Computed values

We ran MACE-MPA-0+D3(BJ) (machine-learned potential) on sulfur substituting for nitrogen (site 4 of 6) in trigonal In4GaAlN6 (P3m1) (1 out of 18) and found that its ΔE_sub is 0.6 eV.
We ran PET-OMAD-S (machine-learned potential) on Sb substituting for Ge in wurtzite SiGe (P63mc) (1 in 18) and found that its ΔE_sub is 0.7 eV.
When iodine substituting for selenium in 1T-PtSe2 (P-3m1) (1 out of 18) is calculated with r2SCAN+rVV10 (remark: doubtful: it includes the strain energy of another functional's geometry), the ΔE_sub is 0.7 eV.
When nitrogen substituting for oxygen (next to 2 P) in cubic ZrP2O7 (Pa-3) (1 out of 28) is calculated with SevenNet-0 (machine-learned potential), the ΔE_sub is 4.3 eV.
When silver substituting for magnesium in orthorhombic MgW (Cmmm) (-1% (010) epitaxial strain, dopant fraction 1/18) is calculated with r²SCAN (remark: doubtful: it includes the strain energy of another functional's geometry), the ΔE_sub is 0.1 eV.
We ran vdW-DF-cx on boron substituting for silicon in orthorhombic SnSiO4 (Cmmm) (1 out of 4) (remark: doubtful: it includes the strain energy of another functional's geometry) and found that its ΔE_sub is 4.0 eV.
When silicon substituting for phosphorus (next to 2 P) in monoclinic HgP4 (P21/c) (1 out of 24) is calculated with r²SCAN, the ΔE_sub is 0.6 eV.
We ran revPBE+D3(BJ) on nitrogen substituting for tellurium (next to 3 Mg and 1 Zn) in trigonal MgZnTe2 (P3m1) (1 out of 18) (remark: doubtful: it includes the strain energy of another functional's geometry) and found that its ΔE_sub is 1.3 eV.
When Sb substituting for Te in CdHgSTe (R3m) (1 in 7) is calculated with GGA-PBEsol, the ΔE_sub is 1.3 eV.
We ran r²SCAN on Co substituting for Pt in Ti2Pt2SiGe (P-4m2) (1 in 8) and found that its ΔE_sub is 1.5 eV.
We ran PET-MAD-S 1.6 (machine-learned potential) on tantalum substituting for tungsten in tetragonal WReO6 (P4/mmm) (1 out of 4) and found that its ΔE_sub is -1.7 eV.
We ran SCAN on tin substituting for arsenic in tetragonal KNa2AsO4 (I-42m) (1 out of 4) (remark: doubtful: it includes the strain energy of another functional's geometry) and found that its ΔE_sub is 3.6 eV.
When vanadium substituting for tin (site 1 of 2) in trigonal Sn3GeSe8 (P-3m1) (1 out of 9) is calculated with PET-OMat-S+D3(BJ) (machine-learned potential), the ΔE_sub is -0.5 eV.
We ran GGA-PBEsol on scandium substituting for hafnium in cubic Laves phase HfZn2 (1 out of 8) and found that its ΔE_sub is -0.2 eV.
When titanium substituting for thallium (site 2 of 3) in tetragonal Tl6Sb5Bi (P-4m2) (1 out of 12) is calculated with GGA-PBE, the ΔE_sub is 0.1 eV.
When chlorine substituting for tellurium (site 2 of 5) in rhombohedral Ga7Te10 (R32) (1 out of 20) is calculated with SevenNet-l3i5 (machine-learned potential), the ΔE_sub is -0.9 eV.
When phosphorus substituting for silicon in monoclinic Ge3Si (C2/m) (+1% (11-20) epitaxial strain, dopant fraction 1/8) is calculated with SevenNet-l3i5 (machine-learned potential), the ΔE_sub is 0.1 eV.
We ran PET-OMAD-S (machine-learned potential) on boron substituting for carbon (site 6 of 6) in monoclinic MoSi5C6 (Cm) (1 out of 18) and found that its ΔE_sub is 0.6 eV.
We ran PET-OMAD-S (machine-learned potential) on In substituting for Si (next to 3 Ge and 1 Si) in GeSi3 (R3m) (under +1.5% of biaxial strain in the (0001) plane ({111} on the underlying cubic axes), 1 in 21) and found that its ΔE_sub is 0.7 eV.
We ran PET-OMAD-S (machine-learned potential) on arsenic substituting for silicon in cubic PdSi (P213) (1 out of 16) and found that its ΔE_sub is 0.6 eV.
We ran SevenNet-0+D3(BJ) (machine-learned potential) on zirconium substituting for hafnium (site 2 of 2) in monoclinic Hf2GeSiO8 (C2) (1 out of 4) and found that its ΔE_sub is 0.7 eV.
We ran DFT-LDA on S substituting for N (site 1 of 2) in Hf2CN (P2/m) (1 in 6) (remark: doubtful: it includes the strain energy of another functional's geometry) and found that its ΔE_sub is 2.9 eV.
We ran GGA-PBEsol on potassium substituting for strontium in orthorhombic SrB4S7 (Pmn21) (1 out of 4) and found that its ΔE_sub is 3.1 eV.
We ran r2SCAN+rVV10 on lead substituting for aluminum in cubic V3Al (Pm-3n) (1 out of 8) (remark: doubtful: it includes the strain energy of another functional's geometry) and found that its ΔE_sub is 1.4 eV.
We ran PET-OMat-S (machine-learned potential) on Mn substituting for Ti in TiNbH4 (R-3m) (1 in 4) and found that its ΔE_sub is 1.7 eV.
We ran GGA-PBE on iron substituting for chromium in rhombohedral LaCrO3 (R-3c) (1 out of 6) and found that its ΔE_sub is 1.8 eV.
We ran vdW-DF on bismuth substituting for tellurium in trigonal WMoS3Te (P3m1) (1 out of 4) (remark: doubtful: it includes the strain energy of another functional's geometry) and found that its ΔE_sub is 1.1 eV.
When Pb substituting for Zn in NaZnAs (P4/nmm) (1 in 8) is calculated with GGA-PBE (remark: doubtful: it includes the strain energy of another functional's geometry), the ΔE_sub is 1.8 eV.
When strontium substituting for rubidium in cubic CsRbNiF6 (F-43m) (1 out of 4) is calculated with GGA-PBEsol, the ΔE_sub is -3.4 eV.
When tantalum substituting for rhenium in cubic ReO3 (1 out of 8) is calculated with GGA-PBE (remark: doubtful), the ΔE_sub is -3.7 eV.
We ran AM05 on boron substituting for carbon in trigonal TaNbC (P3m1) (1 out of 9) (remark: doubtful: it includes the strain energy of another functional's geometry) and found that its ΔE_sub is 0.7 eV.
When zinc substituting for indium in hexagonal InGaSe2 (P-6m2) (1 out of 8) is calculated with SevenNet-0+D3(BJ) (machine-learned potential), the ΔE_sub is 0.4 eV.